First-principles data

Formula, Symmetry, Case, Functional, Remark, Result
TiCoPt₂Al₂, Amm2, "substitutional niobium impurity at the titanium site, on 1 of 6 sublattice sites", PBE, -, substitution energy 0.97 eV
GaAl₂As₃, P3m1, "substitutional magnesium impurity at the gallium site, on 1 of 4 sublattice sites", WC, -, calculated widest gap near the Fermi level 1.093 eV; calculated gap between filled and empty levels 0.000 eV
orthorhombic tridymite (SiO₂), C222₁, "(110)-oriented surface, 8.8-Å-thick slab", PBE, -, mean distance to the nearest neighbour 1.614 Å; distance between the film's outermost nuclei 6.580 Å; shortest distance between two atoms 1.548 Å
InGaSe₂, P3̄m1, "2D slab, N = 2 layers", HSE06@PBE, -, electron affinity 4.11 eV
Ta₂NbC₃, Immm, "substitutional manganese impurity at the tantalum site, x_Mn = 25%", PBE, -, density of states within about 0.4 eV of the Fermi level 0.438 states/eV per atom; spin polarisation near the Fermi level 10.40 %; net spin moment of the cell 2.809 μB; largest spin moment on one atom 2.587 μB
L11 PtCu (101̄0), R3̄m, 4.7-Å-thick slab, vdW-DF-C09, -, density of states within about 0.2 eV of the Fermi level 0.866 states/eV per atom
NbMoSSe₃, P3m1, "substitutional phosphorus impurity at the sulfur site, on 1 of 4 sublattice sites", GFN1-xTB (tight binding), doubtful: it relaxed to a cell whose proportions differ from the given one's by over 8%, density of states within about 0.4 eV of the Fermi level 0.426 states/eV per atom
HfTiO₄ (100), Pmn2₁, 7.8-Å-thick slab, TPSS, -, ionization potential 7.39 eV
C, -, "substitutional phosphorus dopant in a sheet, on 1 of 32 sublattice sites", WC, -, ionization potential 4.39 eV
BaAgO2, Cmcm, -, rev-vdW-DF2, -, calculated band gap 0.00 eV
rhombohedral Bi, R3̄m, "substitutional lead dopant, x_Pb = 12.5%", r2SCAN+rVV10, -, density of states within about 0.4 eV of the Fermi level 0.368 states/eV per atom
Sn₃GeO₄, I4mm, "2D slab, 1 monolayer", LDA, -, electron affinity 3.05 eV
Al₂In₂BP₅, Cm, -, LDA, doubtful: it includes the strain energy of another functional's geometry, formation energy -0.28 eV/atom
MoWSi₄ (100), Cmmm, 4.5-Å-thick slab, PBEsol, -, mean distance to the nearest neighbour 2.518 Å; distance between the film's outermost nuclei 2.435 Å; shortest distance between two atoms 2.514 Å
SnGe2N4, P21/m, -, PBE, doubtful: it includes the strain energy of another functional's geometry, formation energy 0.12 eV/atom
rutile MoO₂, P4₂/mnm, -, PBEsol, doubtful, density of states within about 0.2 eV of the Fermi level 0.492 states/eV per atom; spin polarisation near the Fermi level 30.62 %
CdTe (110), -, 4.6-Å-thick slab, CHGNet 0.3.0 (machine-learned potential), -, surface energy 0.08 J/m2
LaTaN2F2, Cmc21, -, PBE, -, formation energy -2.19 eV/atom
HfZrCrN₃, P3m1, "neutral chromium vacancy, 24-atom supercell", PBE, -, mean outward shift of the defect site's first shell of neighbours 0.094 Å; largest shift of a host atom 0.100 Å
rock-salt ZnO, Fm-3m, "Au substituting for Zn, 1 in 16", PBEsol, -, mean distance from the doped site to its 6 nearest neighbours 2.287 Å; change in volume per atom 2.920 %
TaSiC₂, R3m, "substitutional phosphorus impurity at the carbon site (next to 3 Si and 1 Ta), on 1 of 14 sublattice sites", PET-OMAD-S (machine-learned potential), -, substitution energy -0.20 eV
manganochromite (Cr₂MnO₄), -, -, PW91, not the ground state, largest spin moment on one atom 4.334 μB
LiMgOs₂O₆, R32, -, r2SCAN, -, density of states within about 0.4 eV of the Fermi level 0.537 states/eV per atom
ZnSiSb₂ (112̄0), R3m, 10.7-Å-thick slab, PBE, doubtful, density of states within about 0.2 eV of the Fermi level 0.240 states/eV per atom
Hf₃ZnCo₂Ga₃, P6̄, -, PBEsol, -, density of states within about 0.4 eV of the Fermi level 0.451 states/eV per atom
IrCo3Ni2, P-3m1, "(10-10) surface, 4.4 Å film", PBEsol, -, density of states within about 0.2 eV of the Fermi level 1.486 states/eV per atom; spin polarisation near the Fermi level -51.25 %; largest spin moment on one atom 1.878 μB
Heusler Ni₂MnSn (110), Fm3̄m, 8.6-Å-thick slab, PET-OMat-S (machine-learned potential), -, surface energy 1.28 J/m2
zinc-blende SnC (110), -, 8.9 Å thick hydrogen-passivated film, r2SCAN, -, electron affinity 2.59 eV
Hf3S4Se2, P3m1, "neutral Se vacancy (site 1 of 2), 36-atom cell", optB88-vdW, "doubtful: the moment doesn't fit the electron count, so bands are partly filled on this k-mesh", net spin moment of the cell 0.737 μB; largest spin moment on one atom 0.092 μB
Sn₃Ge₃N₈, P6̄, -, PBEsol, -, lattice constant a 8.423 Å; lattice constant c 3.248 Å
wurtzite CdS, -, -, PBEsol, -, highest zone-centre vibration of the computed cell 300.3 cm⁻¹
Hf₃Zr₂N₅, C2/m, -, r2SCAN, -, lattice constant a 5.566 Å; lattice constant b 3.219 Å; lattice constant c 13.28 Å